DFT results

monoclinic IGZO (P2/m, monoclinic), missing indium atom, cation-ordered model, 6-fold O-coordinated In site, mean neighbour distance 2.19 Å, spin moment 2 μB at charge -1 and 1 μB at charge -2 by HISS (remark: one charge is never the lowest (negative U); such barriers missed their lab check, and real ones can be far lower) => classical barrier for electron capture at charge state -1 (configuration-coordinate diagram) 0.11 eV, Marcus electron-capture barrier, q = -1 0.13 eV, Marcus barrier for hole capture in charge state -2 0.06 eV
β-silicon nitride, rhodium atom occupying a silicon lattice site, total spin moment of 1 μB in the -4 charge state and 0 μB in the -5 charge state by DD-r2SCAN (remark: an unsure charge correction; such barriers missed their lab check, and real ones can be far lower) => classical barrier for electron capture at charge state -4 (configuration-coordinate diagram) 0.03 eV, Marcus electron-capture barrier, q = -4 0.02 eV
alpha-quartz silicon dioxide, defect pair of a sulfur atom occupying an oxygen lattice site and a missing oxygen atom, net magnetization 1 μB (q = +1), 0 μB (q = 0), metastable geometry for q = 0 by DFT (r2SCAN) (remark: one charge is never the lowest (negative U); such barriers missed their lab check, and real ones can be far lower) => classical barrier for electron capture at charge state +1 (configuration-coordinate diagram) 0.29 eV, Marcus electron-capture barrier, q = +1 0.24 eV, Marcus barrier for hole capture in charge state 0 1.25 eV
2H-aluminum nitride, nitrogen antisite on the aluminum site, net magnetization 2 μB (q = -2), 1 μB (q = -3), metastable geometry for q = -3 by hybrid DFT (HSE06) (remark: such barriers missed their lab check, and real ones can be far lower) => classical barrier for electron capture at charge state -2 (configuration-coordinate diagram) 0.00 eV, Marcus electron-capture barrier, q = -2 0.00 eV, Marcus barrier for hole capture in charge state -3 1.28 eV
beta-gallia (C2/m, monoclinic), silver atom occupying a gallium lattice site, 6-coordinate Ga site, mean Ga–O bond length 2.00 Å, spin-only moments 1 μB (charge +1) and 2 μB (charge 0) by DD-r2SCAN (remark: such barriers missed their lab check, and real ones can be far lower) => classical barrier for electron capture at charge state +1 (configuration-coordinate diagram) 1.72 eV, Marcus electron-capture barrier, q = +1 2.27 eV
monoclinic HfO2 (P21/c), Os on Hf's site, net spin 2 μB at charge 0 and 1 μB at charge -1 by hybrid DFT (HSE06) (remark: the host also self-traps holes; from an extrapolated curve; such barriers missed their lab check, and real ones can be far lower) => E_b,p (classical, CC diagram, q = -1 before capture) 2.35 eV
monoclinic zirconium oxide (P2_1/c, monoclinic), rhodium atom occupying a zirconium lattice site, net magnetization 1 μB (q = -4), 0 μB (q = -5), metastable geometry for q = -5 by DFT (r2SCAN) (remark: one charge is never the lowest (negative U); it has rearranged away from the named sites; one vibration describes it poorly; one charge would lose its carrier to a band; such barriers missed their lab check, and real ones can be far lower) => classical barrier for electron capture at charge state -4 (configuration-coordinate diagram) 0.59 eV
diamond-cubic Ge (Fd-3m), Os on Ge's site, net spin 0 μB at charge 0 and 1 μB at charge -1 by hybrid DFT (HSE06) (remark: from an extrapolated curve; such barriers missed their lab check, and real ones can be far lower) => classical barrier for electron capture at charge state 0 (configuration-coordinate diagram) 0.02 eV, Marcus electron-capture barrier, q = 0 0.02 eV, E_b,p (classical, CC diagram, q = -1 before capture) 2.05 eV, Marcus barrier for hole capture in charge state -1 1.08 eV
alpha-aluminium oxide (R-3c, rhombohedral), hydrogen interstitial defect, total spin moment of 0 μB in the +1 charge state and 1 μB in the 0 charge state by HISS (remark: one charge is never the lowest (negative U); one vibration describes it poorly; from an extrapolated curve; such barriers missed their lab check, and real ones can be far lower) => classical barrier for electron capture at charge state +1 (configuration-coordinate diagram) 0.41 eV, Marcus electron-capture barrier, q = +1 0.21 eV
wurtzite gallium(III) nitride, copper atom occupying a gallium lattice site, total spin moment of 2 μB in the 0 charge state and 1 μB in the -1 charge state by hybrid DFT (HSE06) (remark: the carrier changes its orbital on the way; from an extrapolated curve; such barriers missed their lab check, and real ones can be far lower) => classical barrier for electron capture at charge state 0 (configuration-coordinate diagram) 1.74 eV, E_b,p (classical, CC diagram, q = -1 before capture) 0.23 eV
4H-SiC (P63mc), Mo on Si's site, on the quasi-cubic site of Si, net spin 1 μB at charge +1 and 2 μB at charge 0 by DFT (r2SCAN) (remark: from an extrapolated curve; such barriers missed their lab check, and real ones can be far lower) => E_b,p (classical, CC diagram, q = 0 before capture) 0.27 eV
c-silicon, tungsten interstitial defect, total spin moment of 1 μB in the +1 charge state and 0 μB in the 0 charge state by DD-r2SCAN (remark: from an extrapolated curve; such barriers missed their lab check, and real ones can be far lower) => E_b,p (classical, CC diagram, q = 0 before capture) 0.21 eV